First-principles data

At the transition-state theory on HSE06-D3(BJ)//r2SCAN+rVV10 level, H2 adsorbed on methylated amorphous SiO2 (a model of SiOCH), with 2.8 Si-CH3 and 1.4 OH per nm², carrying the product of O-H* + RuCpEt(CO)2 → O-RuEt(CO)2* + CpH (1.45 nm² supercell, gas pressure 10 Pa) (remark: not checked against measurements; one patch of a glass that a learned potential made; the adsorbed molecule has a nearly broken bond; the slab may have a lower form) shows a lg θ_eq for molecular adsorption at 250 °C, with no reactions considered of -10.1.

According to r2SCAN ΔSCF on r2SCAN+rVV10 geometries, an F atom (bonded to Al of the surface) of reacted CF (split into C (on Al and Ni) and F (on Al)) on pristine NiAl(110) (surface concentration Γ = 1.08 nm⁻²) (remark: its lab check passed, but had no case like this; other products may be lower) has a BE(F 1s) relative to the Fermi edge with single-line experimental calibration of 683.36 eV.